Computed values

orthorhombic FePd3B2 (space group #42) / PBE (remark: not the ground state) / magnetic moment 0.4 μB/atom
Na2FeCdAs2 (space group P-4m2), spins alternating (100) planes / PBEsol / magnetic moment 0.0 μB/atom
monoclinic Ti3VO8 (space group #12), applied [010]–[100] shear of +3.6% / PBE / magnetic moment 0.1 μB/atom
Fe2Pt3Pd3 (space group P4mm), -2.25% biaxial strain in the (001) plane, other dimensions held / PBE / magnetic moment 1.1 μB/atom
hexagonal IrCo (space group #194) / LDA (remark: not the ground state) / magnetic moment 0.7 μB/atom
tetragonal Ag2MnSnS4 (space group #121), (001) in-plane biaxial strain of -2% / PBEsol / magnetic moment 0.6 μB/atom
rhombohedral BaFe2HfO6 (space group #167) / r2SCAN / magnetic moment 0.0 μB/atom
Ba2TiMnO6 (space group P4/mmm) / TPSS (remark: not the ground state) / magnetic moment 0.3 μB/atom
orthorhombic CuCoPtNi (space group #47) / TPSS / magnetic moment 0.8 μB/atom
cubic Ni7Pd (space group #225) / LAK / magnetic moment 0.8 μB/atom
trigonal CdMnS2 (space group #156) / LDA (remark: not the ground state) / magnetic moment 1.2 μB/atom
CdCoSe2 (space group Cm) / LDA / magnetic moment 0.0 μB/atom
AuCuMn2Sb2 (space group Cm), +0.5% uniaxial strain along [001] / PBE / magnetic moment 0.0 μB/atom
orthorhombic LiFeNb2O6 (space group #25), at 8 gigapascals / WC / magnetic moment 0.3 μB/atom
hexagonal Mn2SbP2 (space group #194) / LDA / magnetic moment 0.8 μB/atom
orthorhombic Tl5CrO4 (space group #59) / PBE+U / magnetic moment 0.0 μB/atom